Computed values

| Formula | Space group | System | Theory | Remark | Theoretical gap between filled and empty levels [eV] |
|---|---|---|---|---|---|
| Al3AsSb2 | P3m1 | Si substituting for Sb (site 1 of 4), 1 in 12 | PBE | - | 0.000 |
| Bi5SbSeTe8 | P1 | neutral Se_Te center (site 6 of 8), supercell of 30 atoms | PBE+D3(BJ) | - | 0.160 |
| PbSnSSe | Pmm2 | Ga substituting for Pb, 25% Ga | PBEsol | - | 0.000 |
| Si3Ge2C3 | Cmm2 | P_Si center (next to 3 C and 1 Si), 16.7% P-doped | GFN1-xTB (tight binding) | doubtful: it relaxed to a cell whose proportions differ from the given one's by over 8% | 0.000 |
| TaNb5Sb6 | Cm | Si_Sb center (site 1 of 6), 16.7% Si-doped | LDA | - | 0.000 |
| calcium magnesium silicide | Pnma | neutral Mg_Si center, supercell of 24 atoms | LDA | - | 0.000 |
| cobaltosic oxide | Fd-3m | C_O center, 6.25% C-doped | PBE | - | 0.000 |
| 2H-SiC | P63mc | In substituting for Si, 1 in 18 | PBE0 | - | 0.000 |
| WMo3Se2Te6 | P3m1 | neutral V_Te center (site 3 of 6), supercell of 36 atoms | PBE | - | 0.041 |
| Sc2AlN3 | P4/nmm | Zn_Al center, 1 of 8 replaced | PBE | - | 0.000 |
| Li4Mg2SiSn | Cmm2 | neutral V_Si center, supercell of 32 atoms | PBEsol | doubtful: the moment doesn't fit the electron count, so bands are partly filled on this k-mesh | 0.000 |
| Si5Ge3Sn2 | Cm | P substituting for Si (site 4 of 5), 1 in 15 | LDA | - | 0.000 |
| SnGeSi4 | P-1 | neutral V_Ge center, supercell of 36 atoms | r²SCAN | - | 0.000 |
| MoSSe | P-3m1 | P_S center, 1 of 8 replaced | PBE+rVV10L | - | 0.000 |
| GeSSe | - | P substituting for S in a sheet, 1 in 12 | PBE | - | 0.000 |
| Pb2Sn4S3Se3 | Pm | - | PW91 | - | 0.022 |
| InSbTe3 | - | As_Te center (next to 3 In and 3 Sb) in a sheet, 1 of 12 replaced | PBE+D3(BJ) | - | 0.000 |
| SnSi2Ge3 | Cm | under +2.4% of biaxial strain in the (001) plane | PBEsol | - | 0.084 |
| Si3Ge2Sn | P3m1 | - | WC | - | 0.000 |
| Cd2HgSe3 | P3m1 | - | PBEsol | - | 0.000 |
| FeSbO4 | Cmmm | neutral O vacancy (next to 2 Fe and 1 Sb), 24-atom cell | PBEsol | doubtful | 0.115 |
| Sn4SSeTe2 | P2/m | neutral S_Se center, (001) biaxial strain ε = -1.5% (indexed on the ordered crystal's axes), 32 atoms per cell | PBE | - | 0.000 |
| TiSn3S4Se4 | Cm | P substituting for S (site 2 of 3), 12.5% P | TPSS | - | 0.000 |
| RbSn2AsBr2 | P-6m2 | - | r2SCAN+rVV10 | - | 0.000 |
| rhombohedral Sb2Te3 | R-3m | P substituting for Te (6-fold site), 1 in 21 | rev-vdW-DF2 | - | 0.000 |
| InAl2Sb2As | P3m1 | - | LDA | - | 0.167 |
| WSTe | P-6m2 | Bi_Te center, 1 of 8 replaced | RPBE | - | 0.000 |
| In2GaAs2Sb | Cm | - | LDA | - | 0.000 |
| Ge7Sn | P3m1 | neutral Sn interstitial, 32-atom cell | PBE | - | 0.000 |
| InGa2N3 | P63mc | C substituting for N (next to 4 Ga), 16.7% C | WC | - | 0.000 |
| ScB7N8 | Cm | neutral V_N center (site 7 of 8), supercell of 48 atoms | PBE | - | 0.053 |
| spinel zinc indate | - | neutral F_i center, supercell of 28 atoms | HSE06 | - | 0.000 |